Within a search for surface states (r²SCAN+rVV10), BeMgTe2 (I-42d) (remark: may differ on a face or cut of like energy) is found to have a calculated portion of the bandgap spanned by surface states of 0.00 eV, a calculated band gap narrowing due to occupied surface states of 0.00 eV and a calculated intrusion of empty surface bands into the bulk gap of 0.00 eV.

BaClFGa2Ge2Mg3O10 (P21) was studied in a search for surface states (r²SCAN), where its calculated portion of the bandgap spanned by surface states equals 0.33 eV, its calculated band gap narrowing due to occupied surface states equals 0.33 eV and its calculated intrusion of empty surface bands into the bulk gap equals 0.00 eV.

Within a search for surface states (r²SCAN+rVV10), orthorhombic antiperovskite AsCa3N (remark: may differ on a face or cut of like energy) is found to have a calculated portion of the bandgap spanned by surface states of 0.60 eV, a calculated band gap narrowing due to occupied surface states of 0.00 eV and a calculated intrusion of empty surface bands into the bulk gap of 0.60 eV.

Within a search for surface states (r²SCAN), xenotime-type AsLuO4 is found to have a calculated portion of the bandgap spanned by surface states of 0.48 eV, a calculated band gap narrowing due to occupied surface states of 0.48 eV and a calculated intrusion of empty surface bands into the bulk gap of 0.00 eV.

apatite-type As3Ba5FO12 was studied in a search for surface states (r²SCAN), where its calculated portion of the bandgap spanned by surface states equals 0.20 eV, its calculated band gap narrowing due to occupied surface states equals 0.15 eV and its calculated intrusion of empty surface bands into the bulk gap equals 0.05 eV.

chalcopyrite AlCuTe2 was studied in a search for surface states (r²SCAN) (remark: may differ on a face or cut of like energy), where its calculated portion of the bandgap spanned by surface states equals 0.51 eV, its calculated band gap narrowing due to occupied surface states equals 0.00 eV and its calculated intrusion of empty surface bands into the bulk gap equals 0.51 eV.

Ge2H7I6NO (R3) was studied in a search for surface states (r²SCAN+rVV10) (remark: may differ on a face or cut of like energy), where its calculated portion of the bandgap spanned by surface states equals 0.00 eV, its calculated band gap narrowing due to occupied surface states equals 0.00 eV and its calculated intrusion of empty surface bands into the bulk gap equals 0.00 eV.

Within a search for surface states (r²SCAN), In2O7Si2 (P21/c) is found to have a calculated portion of the bandgap spanned by surface states of 0.61 eV, a calculated band gap narrowing due to occupied surface states of 0.25 eV and a calculated intrusion of empty surface bands into the bulk gap of 0.36 eV.

Within a search for surface states (r²SCAN), GeO8S2 (P21/c) (face: (0 1 1)) is found to have a calculated portion of the bandgap spanned by surface states of 1.73 eV, a calculated band gap narrowing due to occupied surface states of 1.73 eV and a calculated intrusion of empty surface bands into the bulk gap of 0.00 eV.

BaGa4O7 (P312) was studied in a search for surface states (r²SCAN), where its calculated portion of the bandgap spanned by surface states equals 0.37 eV, its calculated band gap narrowing due to occupied surface states equals 0.28 eV and its calculated intrusion of empty surface bands into the bulk gap equals 0.09 eV.

As2In6SSe5 (Pmm2) (face: (1 2 0)) was studied in a search for surface states (r²SCAN+rVV10), where its calculated portion of the bandgap spanned by surface states equals 0.46 eV, its calculated band gap narrowing due to occupied surface states equals 0.46 eV and its calculated intrusion of empty surface bands into the bulk gap equals 0.00 eV.

IrSeSi (P21/c) was studied in a search for surface states (r²SCAN), where its calculated portion of the bandgap spanned by surface states equals 0.33 eV, its calculated band gap narrowing due to occupied surface states equals 0.00 eV and its calculated intrusion of empty surface bands into the bulk gap equals 0.33 eV.

Within a search for surface states (r²SCAN+rVV10), Ag2Al2Be3Te8Zn (P-4) (remark: may differ on a face or cut of like energy) is found to have a calculated portion of the bandgap spanned by surface states of 0.36 eV, a calculated band gap narrowing due to occupied surface states of 0.07 eV and a calculated intrusion of empty surface bands into the bulk gap of 0.29 eV.

chalcopyrite-type P2SiZn was studied in a search for surface states (r²SCAN), where its calculated portion of the bandgap spanned by surface states equals 0.56 eV, its calculated band gap narrowing due to occupied surface states equals 0.00 eV and its calculated intrusion of empty surface bands into the bulk gap equals 0.56 eV.

Within a search for surface states (r²SCAN+rVV10), Be3MgTe6Zn2 (I-42d) (remark: may differ on a face or cut of like energy) is found to have a calculated portion of the bandgap spanned by surface states of 0.12 eV, a calculated band gap narrowing due to occupied surface states of 0.00 eV and a calculated intrusion of empty surface bands into the bulk gap of 0.12 eV.

Within a search for surface states (r²SCAN), AlGaP2 (Pna21) (face: (1 0 0)) is found to have a calculated portion of the bandgap spanned by surface states of 0.11 eV, a calculated band gap narrowing due to occupied surface states of 0.00 eV and a calculated intrusion of empty surface bands into the bulk gap of 0.11 eV.

GaAlAs2 (Pna21) (face: (1 0 0)) was studied in a search for surface states (r²SCAN), where its calculated portion of the bandgap spanned by surface states equals 0.08 eV, its calculated band gap narrowing due to occupied surface states equals 0.00 eV and its calculated intrusion of empty surface bands into the bulk gap equals 0.08 eV.

Within a search for surface states (r²SCAN), zinc-blende AlAs (F-43m) is found to have a calculated portion of the bandgap spanned by surface states of 0.49 eV, a calculated band gap narrowing due to occupied surface states of 0.00 eV and a calculated intrusion of empty surface bands into the bulk gap of 0.49 eV.

O7P2Zn2 (C2/c) (face: (1 0 -1), atoms: as cut) was studied in a search for surface states (r²SCAN), where its calculated portion of the bandgap spanned by surface states equals 3.69 eV, its calculated band gap narrowing due to occupied surface states equals 2.95 eV and its calculated intrusion of empty surface bands into the bulk gap equals 0.75 eV.

Within a search for surface states (r²SCAN), Al2Cu2MoO16W3 (P1) (remark: may differ on a face or cut of like energy; a learned potential puts a cut that couldn't be used 0.25 J/m² lower) is found to have a calculated portion of the bandgap spanned by surface states of 0.03 eV, a calculated band gap narrowing due to occupied surface states of 0.00 eV and a calculated intrusion of empty surface bands into the bulk gap of 0.02 eV.

Within a search for surface states (r²SCAN+rVV10), AlMg7SbTe7 (Pmm2) (remark: may differ on a face or cut of like energy) is found to have a calculated portion of the bandgap spanned by surface states of 0.15 eV, a calculated band gap narrowing due to occupied surface states of 0.15 eV and a calculated intrusion of empty surface bands into the bulk gap of 0.00 eV.

Within a search for surface states (r²SCAN), As4CdMgSi2 (Pc) is found to have a calculated portion of the bandgap spanned by surface states of 0.32 eV, a calculated band gap narrowing due to occupied surface states of 0.00 eV and a calculated intrusion of empty surface bands into the bulk gap of 0.32 eV.

Within a search for surface states (r²SCAN), GeO5Y2 (C2/c) (remark: may differ on a face or cut of like energy) is found to have a calculated portion of the bandgap spanned by surface states of 0.42 eV, a calculated band gap narrowing due to occupied surface states of 0.26 eV and a calculated intrusion of empty surface bands into the bulk gap of 0.16 eV.

Within a search for surface states (r²SCAN), O12Sc4Sn3 (P-1) (remark: may differ on a face or cut of like energy) is found to have a calculated portion of the bandgap spanned by surface states of 0.52 eV, a calculated band gap narrowing due to occupied surface states of 0.30 eV and a calculated intrusion of empty surface bands into the bulk gap of 0.23 eV.